Calculations on Zn₂Cd₃S₃Se₂ [R3m] with MACE-MPA-0 (machine-learned potential) yield a second-order elastic constant C44 of 13.33 GPa, a Hill-averaged Poisson ratio of 0.345, an isotropic aggregate VP of 3.870 km/s, a transverse wave speed cT in a polycrystalline solid of 1.882 km/s and an elastic-constant Debye temperature TD of 214.7 K.

With PBEsol, we obtain for IrAgCuAl [F4̄3m] a second-order elastic constant C44 of 106.8 GPa and a Hill-averaged Poisson ratio of 0.414.

With SevenNet-l3i5 (machine-learned potential), we obtain for W₂NbIr [P4₂/mmc] a second-order elastic constant C44 of 45.91 GPa, a Hill-averaged Poisson ratio of 0.375, an isotropic aggregate VP of 4.808 km/s, a transverse wave speed cT in a polycrystalline solid of 2.150 km/s and an elastic-constant Debye temperature TD of 284.8 K.

With PBEsol, we obtain for Li₂GeN₂ [I4/mmm] a second-order elastic constant C44 of -0.69 GPa.

Calculations on Ti₃Pt₄ [I4/mmm] with MACE-MPA-0 (machine-learned potential) yield a second-order elastic constant C44 of 85.26 GPa and a Hill-averaged Poisson ratio of 0.366.

Calculations on SrCa3Ag6Ge2 [R3m] with PET-MAD-S 1.6 (machine-learned potential) yield a second-order elastic constant C44 of 20.09 GPa, a Hill-averaged Poisson ratio of 0.318, an isotropic aggregate VP of 3.833 km/s, a transverse wave speed cT in a polycrystalline solid of 1.981 km/s and an elastic-constant Debye temperature TD of 235.7 K.

With MACE-MPA-0 (machine-learned potential), we obtain for Mg2ScTaO6 [R3] a second-order elastic constant C44 of 87.11 GPa, a Hill-averaged Poisson ratio of 0.267, an isotropic aggregate VP of 7.097 km/s, a transverse wave speed cT in a polycrystalline solid of 4.002 km/s and an elastic-constant Debye temperature TD of 589.8 K.

With SevenNet-0 (machine-learned potential), we obtain for CdZn₃S₃Se [R3m] a second-order elastic constant C44 of 19.98 GPa, a Hill-averaged Poisson ratio of 0.334, an isotropic aggregate VP of 4.556 km/s, a transverse wave speed cT in a polycrystalline solid of 2.277 km/s and an elastic-constant Debye temperature TD of 269.5 K.

With PET-OMat-S (machine-learned potential), we obtain for CuAuIn₄ [P4/mmm] a second-order elastic constant C44 of 23.66 GPa, a Hill-averaged Poisson ratio of 0.315, an isotropic aggregate VP of 3.119 km/s, a transverse wave speed cT in a polycrystalline solid of 1.622 km/s and an elastic-constant Debye temperature TD of 189.3 K.

With HSE06, we obtain for RuPdGa₂ [Fm3̄m] a second-order elastic constant C44 of 80.17 GPa, a Hill-averaged Poisson ratio of 0.348, an isotropic aggregate VP of 5.202 km/s, a transverse wave speed cT in a polycrystalline solid of 2.511 km/s and an elastic-constant Debye temperature TD of 350.0 K.

Calculations on K2NaNbO8 [I-42m] with PBEsol yield a second-order elastic constant C44 of -1.80 GPa.

With PBEsol, we obtain for HgZn₂S₂Te [P3m1] a second-order elastic constant C44 of 19.50 GPa, a Hill-averaged Poisson ratio of 0.337, an isotropic aggregate VP of 3.849 km/s, a transverse wave speed cT in a polycrystalline solid of 1.910 km/s and an elastic-constant Debye temperature TD of 221.0 K.

With SevenNet-l3i5 (machine-learned potential), we obtain for HfAgCu [I4mm] a second-order elastic constant C44 of 56.31 GPa and a Hill-averaged Poisson ratio of 0.390.

With EAM (force field), we obtain for MgZr₂Ti [P4/mmm] a second-order elastic constant C44 of 51.53 GPa, a Hill-averaged Poisson ratio of 0.354, an isotropic aggregate VP of 5.398 km/s, a transverse wave speed cT in a polycrystalline solid of 2.563 km/s and an elastic-constant Debye temperature TD of 310.4 K.

Calculations on TiRuCu₂ [P4/mmm] with MACE-MPA-0 (machine-learned potential) yield a second-order elastic constant C44 of 112.1 GPa, a Hill-averaged Poisson ratio of 0.380, an isotropic aggregate VP of 5.491 km/s, a transverse wave speed cT in a polycrystalline solid of 2.414 km/s and an elastic-constant Debye temperature TD of 341.8 K.

Calculations on Ga₂Al₂BP₅ [R3m] with PET-OMat-S (machine-learned potential) yield a second-order elastic constant C44 of 46.69 GPa, a Hill-averaged Poisson ratio of 0.252, a hardness (Vickers, empirical estimate) of 7.814 GPa, an isotropic aggregate VP of 7.054 km/s, a transverse wave speed cT in a polycrystalline solid of 4.062 km/s and an elastic-constant Debye temperature TD of 503.2 K.